We ran transition-state theory on HSE06-D3(BJ)//r²SCAN+rVV10 on the reaction O-H* + Ta(NtBu)(NMe2)3 → O-Ta(NHtBu)(NMe2)3* (Ta(NtBu)(NMe2)3 = (tert-butylimido)tris(dimethylamido)tantalum) at a full inhibitor layer of (dimethylamino)trimethylsilane (bound by SiMe3(NMe2) + H* → SiC3H9* + C2H7N; 0.7 per nm²) on SiOCH, modeled as methylated amorphous SiO2 with 2.8 Si-CH3 and 1.4 OH per nm² (10 Pa gas pressure, 1.45 nm² cell) (remark: not checked against measurements; one patch of a glass that a learned potential made; the product can fall back, so it assumes a further step that takes 1 s; the slab may have a lower form; with estimated vibrations) and found that its log10(r_net / s⁻¹) per site at 150 °C, competing reactions neglected is -3.7, its log10(r_net / s⁻¹) per site at 250 °C, competing reactions neglected is -5.6 and its log10(r_net / s⁻¹) per site at 350 °C, competing reactions neglected is -7.6. When the reaction SiMe3(NMe2) → C5H14NSi* + H* (by C-H scission, on the surface's metal atoms; SiMe3(NMe2) = (dimethylamino)trimethylsilane) on Mo(110), with half a layer of O in threefold hollows (2×1) (1.12 nm² cell, gas at 10 Pa) is calculated with transition-state theory on rev-vdW-DF2//r²SCAN+rVV10 (remark: this method missed its lab check on sticking probabilities; assumes that the H is carried off), the log10(r_net / s⁻¹) per site at 150 °C, competing reactions neglected is 4.2, the log10(r_net / s⁻¹) per site at 250 °C, competing reactions neglected is 3.6, the log10(r_net / s⁻¹) per site at 350 °C, competing reactions neglected is 3.0 and the log10(r_net / s⁻¹) per site at 450 °C, competing reactions neglected is 2.6. We ran transition-state theory on optB88-vdW//r²SCAN+rVV10 on the reaction [C2H5O]* + HfCp(NMe2)3 → NMe2* + [C2H5O]Hf(C5H5)(NMe2)2 (HfCp(NMe2)3 = (cyclopentadienyl)tris(dimethylamido)hafnium) at a full inhibitor layer of ethanol (bound by EtOH + OH* → C2H5O* + H2O; 5.9 per nm²) on OH-terminated amorphous HfO2 (6.7 OH nm⁻²) (10 Pa gas pressure, 1.19 nm² cell) (remark: not checked against measurements; a higher saddle may lie on the way; from a constrained structure, not a true saddle; in the adsorbed product the ligand only bridges to the surface; one patch of a glass that a learned potential made; the constraint may raise the top; with estimated vibrations) and found that its log10(r_net / s⁻¹) per site at 150 °C, competing reactions neglected is -33.9, its log10(r_net / s⁻¹) per site at 250 °C, competing reactions neglected is -28.8 and its log10(r_net / s⁻¹) per site at 350 °C, competing reactions neglected is -25.3. We ran transition-state theory on optB88-vdW//r²SCAN+rVV10 on the reaction Mo(MeCp)(CO)2(NO) → Mo(MeCp)(CO)(NO)* + CO (Mo(MeCp)(CO)2(NO) = dicarbonyl(methylcyclopentadienyl)(nitrosyl)molybdenum) at a full inhibitor layer of acetic acid (bound by AcOH + OH* → C2H3O2* + H2O; 5.4 per nm²), less one molecule per cell, on OH-terminated amorphous Al2O3 (7.2 OH nm⁻²) (10 Pa gas pressure, 1.11 nm² cell) (remark: not checked against measurements; one patch of a glass that a learned potential made; the reference layer relaxed to a lower form; the slab has a lower form; with estimated vibrations) and found that its log10(r_net / s⁻¹) per site at 150 °C, competing reactions neglected is -26.3, its log10(r_net / s⁻¹) per site at 250 °C, competing reactions neglected is -21.7 and its log10(r_net / s⁻¹) per site at 350 °C, competing reactions neglected is -18.7. We ran transition-state theory on rev-vdW-DF2//r²SCAN+rVV10 on the reaction MoOF4 → MoOF3* + F* at a full inhibitor layer of bis(dimethylamino)dimethylsilane (bound by SiMe2(NMe2)2 → SiC4H12N* + C2H6N*; 1.1 per nm²) on bare TiN(100) (1.78 nm² cell, gas at 10 Pa) (remark: not checked against measurements; its electronic state is in doubt; the product can fall back, so it assumes a further step that takes 1 s; with estimated vibrations) and found that its log10(r_net / s⁻¹) per site at 250 °C, competing reactions neglected is -3.1, its log10(r_net / s⁻¹) per site at 400 °C, competing reactions neglected is -2.3 and its log10(r_net / s⁻¹) per site at 550 °C, competing reactions neglected is -1.8. When the reaction O-[C3H9Si]* + MoO2Cl2 → O-MoOCl2(O[C3H9Si])* at a full inhibitor layer of (dimethylamino)trimethylsilane (bound by SiMe3(NMe2) + H* → SiC3H9* + C2H7N; 3.4 per nm²) on OH-terminated amorphous TiO2 (4.1 OH nm⁻²) (10 Pa gas pressure, 1.46 nm² cell) is calculated with transition-state theory on HSE06-D3(BJ)//r²SCAN+rVV10 (remark: not checked against measurements; one patch of a glass that a learned potential made; the product can fall back, so it assumes a further step that takes 1 s; with estimated vibrations), the log10(r_net / s⁻¹) per site at 250 °C, competing reactions neglected is -8.8, the log10(r_net / s⁻¹) per site at 400 °C, competing reactions neglected is -9.5 and the log10(r_net / s⁻¹) per site at 550 °C, competing reactions neglected is -10.3. We ran transition-state theory on optB88-vdW//r²SCAN+rVV10 on the reaction BuSH → SBu* + H* (by S-H scission, opening one of the surface's Si-N bonds; BuSH = butanethiol) on amorphous Si3N4 with F and NH surface densities of 4.3 and 4.3 nm⁻², respectively (10 Pa gas pressure, 1.16 nm² cell) (remark: r2SCAN+rVV10 missed its lab check on sticking probabilities; its edge-sharing tetrahedra may be unusually reactive; one patch of a glass that a learned potential made; the product can fall back, so it assumes a further step that takes 1 s; the slab has a lower form) and found that its log10(r_net / s⁻¹) per site at 150 °C, competing reactions neglected is -6.0, its log10(r_net / s⁻¹) per site at 250 °C, competing reactions neglected is -7.4, its log10(r_net / s⁻¹) per site at 350 °C, competing reactions neglected is -8.4 and its log10(r_net / s⁻¹) per site at 450 °C, competing reactions neglected is -9.0. We ran transition-state theory on rev-vdW-DF2//r²SCAN+rVV10 on the reaction Hf(NMe2)4 → C8H23HfN4* + H* (by C-H scission; Hf(NMe2)4 = tetrakis(dimethylamido)hafnium) at a full inhibitor layer of isopropanol (bound by iPrOH → C3H7O* + ½ H2; 3.8 per nm²), less one molecule per cell, on bare Ru(0001) (1.57 nm² cell, gas at 10 Pa) (remark: not checked against measurements; assumes that the H is carried off; no path to this product was searched; the inhibitors move aside, over an unknown barrier; with estimated vibrations) and found that its log10(r_net / s⁻¹) per site at 150 °C, competing reactions neglected is -2.9, its log10(r_net / s⁻¹) per site at 250 °C, competing reactions neglected is -3.7 and its log10(r_net / s⁻¹) per site at 350 °C, competing reactions neglected is -4.1.